Calculated properties

Calculations on an O atom (bonded to 1 In, 1 Ga and 2 Zn at 1.87 to 2.39 Å) in amorphous InGaZnO$_4$ cooled from the melt at 270 K/ps (quenched, defect-free, sample ID 2) with HSE06 on r²SCAN geometries (remark: such values missed their lab check; a learned potential made the glass) yield an oxygen-17 quadrupolar coupling C_Q of 1.87 MHz.
Calculations on the reaction O-H* + AlEt3 → O-AlEt2* + C2H6 (AlEt3 = triethylaluminium) at a full inhibitor layer of (dimethylamino)trimethylsilane (bound by SiMe3(NMe2) + H* → SiC3H9* + C2H7N; 2.8 per nm²) on a-SiO$_2$ with a surface OH coverage of 4.1 per nm² (A = 1.45 nm² per cell) with HSE06-D3(BJ)//r²SCAN+rVV10 (remark: not checked against measurements; one patch of a glass that a learned potential made; the slab has a lower form) yield an E$_{TS}$ − E(separated reactants) of 1.03 eV, an activation barrier relative to the adsorbed state of 1.78 eV, a transition-state energy difference between the inhibited and uninhibited surfaces (inhibited − uninhibited, each at its best site) of 2.04 eV, a reaction energy before product desorption, relative to the separated reactants of -2.09 eV and an overall reaction energy, separated reactants to separated products of -1.94 eV.
Calculations on a substrate-free HfO$_2$ film 5 cation layers thick, cut parallel to the (101) plane of the tetragonal P42/nmc crystal (indexed with a = 3.6 Å, b = 3.6 Å, c = 5.2 Å, coverage of 1 HF per 45 Å² on each surface) with one-shot HSE06 on r²SCAN+rVV10 orbitals and geometries (remark: not checked against measurements; sensitive to the arrangement of H; the k-mesh can miss a band edge) yield a mean IE of the two faces of 8.42 eV, a depth of the conduction band minimum below the vacuum level, averaged over both faces of 2.25 eV and a computed energy gap (counting any surface states) of 6.17 eV.
With r²SCAN+rVV10, we obtain for tricarbonyl(trimethylenemethane)ruthenium adsorbed on Ru(0001)-(2×2)-O (0.25 ML, hcp sites) (A = 1.01 nm² per cell) a μ$_{cell}$(after adsorption) − μ$_{cell}$(before adsorption), positive for the positive end outward of 0.38 e Å, a ΔΦ of -0.70 eV, a zero-point energy correction to the adsorption energy of -0.01 eV and a ΔS$_{ads}$^harm at 250 °C, 1 bar of -244 J/(mol K).